We ran r2SCAN meta-GGA on Mg5Ag4Al (space group P4/mmm, #123) and found that its energy of formation is -0.15 eV/atom.
When Sr4P2BrCl (space group P2/m) is calculated with r2SCAN+rVV10, the energy of formation is -1.90 eV/atom.
When CaAg2SiTe4 (space group I222, #23) is calculated with r2SCAN+rVV10, the energy of formation is -0.47 eV/atom.
When Dy2Fe17N3 (space group R-3m, #166) is calculated with r2SCAN meta-GGA, the energy of formation is -0.27 eV/atom.
When C8H8Cu3Na2O16 (space group P-1, #2) is calculated with r2SCAN+U+rVV10, the energy of formation is -1.05 eV/atom.
We ran r2SCAN+rVV10 on Au2IBr (space group P2/c, #13) and found that its energy of formation is -0.05 eV/atom.
When Rb2USb2Se6 (space group C2/m, #12) is calculated with r2SCAN+rVV10, the energy of formation is -1.00 eV/atom.
We ran r2SCAN+U on Rb2CdMnF6 (space group Fm-3m, #225) and found that its energy of formation is -2.88 eV/atom.
When HfZn2Ge2 (space group Cmcm, #63) is calculated with r2SCAN meta-GGA, the energy of formation is -0.26 eV/atom.
We ran r2SCAN meta-GGA on TbPdGa (space group Pnma, #62) and found that its energy of formation is -0.95 eV/atom.
We ran r2SCAN meta-GGA on Sc3Rh2Si4 (space group Pnma, #62) and found that its energy of formation is -1.02 eV/atom.
We ran r2SCAN meta-GGA on Ti8GeSb2 (space group C2/m, #12) and found that its energy of formation is -0.42 eV/atom.
We ran r2SCAN meta-GGA on Ta10Ge6B (space group P-31m, #162) and found that its energy of formation is -0.48 eV/atom.
We ran r2SCAN+U on CsKUCl6 (space group P-31c, #163) and found that its energy of formation is -2.22 eV/atom.
We ran r2SCAN meta-GGA on Ga5Al7 (space group C2/m, #12) and found that its energy of formation is 0.09 eV/atom.
We ran r2SCAN meta-GGA on NiCu2Zn (space group P4/mmm, #123) and found that its energy of formation is -0.12 eV/atom.
When Sr3WN3 (space group Cmcm) is calculated with r2SCAN meta-GGA, the energy of formation is -0.94 eV/atom.
When Fr2Ag2ZrSe4 (space group C222, #21) is calculated with r2SCAN+rVV10, the energy of formation is -1.14 eV/atom.
When LiSrLuS3 (space group C2/m, #12) is calculated with r2SCAN meta-GGA, the energy of formation is -2.21 eV/atom.
We ran r2SCAN+rVV10 on C24H32N4O6 (space group P-1, #2) and found that its energy of formation is -0.29 eV/atom.
We ran r2SCAN meta-GGA on La2ZnPtO6 (space group R-3) and found that its energy of formation is -2.45 eV/atom.
When SrPd2In2 (space group Pnma, #62) is calculated with r2SCAN meta-GGA, the energy of formation is -0.69 eV/atom.
We ran r2SCAN meta-GGA on PdSnTe (space group Pca21) and found that its energy of formation is -0.43 eV/atom.
We ran r2SCAN meta-GGA on Sc2PdSe (space group Cmcm, #63) and found that its energy of formation is -1.32 eV/atom.
When Sc6Fe2Ru (space group Immm, #71) is calculated with r2SCAN meta-GGA, the energy of formation is -0.14 eV/atom.
When KSn5Br11 (space group C2/m, #12) is calculated with r2SCAN+rVV10, the energy of formation is -0.90 eV/atom.
We ran r2SCAN+rVV10 on Sr(H2S)(SH)2 (space group Pmc21, #26) and found that its energy of formation is -0.76 eV/atom.
When Ba3Pd4Al2 (space group C2/m) is calculated with r2SCAN meta-GGA, the energy of formation is -0.67 eV/atom.
When VIr8 (space group I4/mmm, #139) is calculated with r2SCAN meta-GGA, the energy of formation is -0.23 eV/atom.
Experiment gives NiSe2 (Pa-3) a formation enthalpy of -0.399 eV/atom (298.15 K, direct reaction calorimetry). We ran r2SCAN meta-GGA on NiSe2 (nickel diselenide) (space group C2/m, #12) and found that its energy of formation is -0.29 eV/atom.
When Zr2Nb3Ge4 (space group P21/c, #14) is calculated with r2SCAN meta-GGA, the energy of formation is -0.78 eV/atom.
When Bi2MgTiO6 (bismuth magnesium titanate) (space group P21/c, #14) is calculated with r2SCAN meta-GGA, the energy of formation is -2.23 eV/atom.